bare CoSi2(111), ending in a Si-Co-Si trilayer, surface Si atom (bonded to 3 Co and 3 Si, and to F of the adsorbate; level with the adsorbate-free surface's top heavy atom; one of 2 alike) beside intact adsorbed TaF5, coverage 0.91 per nm²; r2SCAN+rVV10 (remark: partly dissociated, with a bond stretched by over 18%); shortest Si–Co bond: 2.26 angstrom; largest bond length d(Si–Co): 2.29 angstrom; minimum bond distance r$_{min}$(Si–Si): 2.56 angstrom; largest bonded Si–Si distance: 2.60 angstrom; Si–F(ads) bond length: 1.69 angstrom